Computed values

- Na2BrF8 (C2/m, monoclinic): r2SCAN mean Bader charge (Na) 0.92 e, mean Bader charge (Br) 2.45 e, mean Bader charge (F) -0.54 e
- ScZrCo2 (P4/mmm, tetragonal): r2SCAN mean Bader charge (Sc) 1.47 e, mean Bader charge (Zr) 1.33 e, mean Bader charge (Co) -1.40 e
- ScRhIrIn (F-43m): r2SCAN mean Bader charge (Sc) 1.62 e, mean Bader charge (Rh) -0.83 e, mean Bader charge (Ir) -1.40 e, mean Bader charge (In) 0.60 e
- Tl2IBr (P4/mmm, tetragonal): r2SCAN+rVV10 mean Bader charge (Tl) 0.63 e, mean Bader charge (I) -0.57 e, mean Bader charge (Br) -0.69 e
- Ti2TaAlC2 (P63/mmc, hexagonal): r2SCAN mean Bader charge (Ti) 1.44 e, mean Bader charge (Ta) 1.90 e, mean Bader charge (Al) -0.79 e, mean Bader charge (C) -2.00 e
- Zn3GaAl (P63mc, hexagonal): r2SCAN mean Bader charge (Zn) -0.12 e, mean Bader charge (Ga) -0.07 e, mean Bader charge (Al) 0.43 e
- YCr2MoO6 (R3): r2SCAN+U mean Bader charge (Y) 2.24 e, mean Bader charge (Cr) 1.85 e, mean Bader charge (Mo) 1.95 e, mean Bader charge (O) -1.32 e
- ScZrCuGa (F-43m): r2SCAN mean Bader charge (Sc) 1.45 e, mean Bader charge (Zr) 1.17 e, mean Bader charge (Cu) -1.11 e, mean Bader charge (Ga) -1.50 e
- Ca2AgScSe4 (P2/m, monoclinic): r2SCAN mean Bader charge (Ag) 0.41 e, mean Bader charge (Ca) 1.49 e, mean Bader charge (Sc) 1.84 e, mean Bader charge (Se) -1.31 e
- Rb2NaPuBr5 (Cmc21, orthorhombic): r2SCAN+U mean Bader charge (Rb) 0.85 e, mean Bader charge (Na) 0.87 e, mean Bader charge (Pu) 1.50 e, mean Bader charge (Br) -0.82 e
- Sc4Ti2Ge3N3 (C2/c): r2SCAN mean Bader charge (Sc) 1.61 e, mean Bader charge (Ti) 1.51 e, mean Bader charge (Ge) -1.19 e, mean Bader charge (N) -1.96 e
- Zr2MnFe (P4/mmm): r2SCAN mean Bader charge (Zr) 1.09 e, mean Bader charge (Mn) -0.97 e, mean Bader charge (Fe) -1.21 e
- HfZr2As3 (Immm): r2SCAN mean Bader charge (Hf) 1.76 e, mean Bader charge (Zr) 1.66 e, mean Bader charge (As) -1.69 e
- Sc2Ru5B2As (P4/mbm, tetragonal): r2SCAN mean Bader charge (Sc) 1.58 e, mean Bader charge (Ru) -0.45 e, mean Bader charge (B) -0.35 e, mean Bader charge (As) -0.23 e
- RbPuGe2Cl8 (P-1, triclinic): r2SCAN+U mean Bader charge (Rb) 0.89 e, mean Bader charge (Pu) 2.08 e, mean Bader charge (Ge) 1.19 e, mean Bader charge (Cl) -0.67 e
- InSeCl (P21/c): r2SCAN+rVV10 mean Bader charge (In) 1.36 e, mean Bader charge (Se) -0.69 e, mean Bader charge (Cl) -0.67 e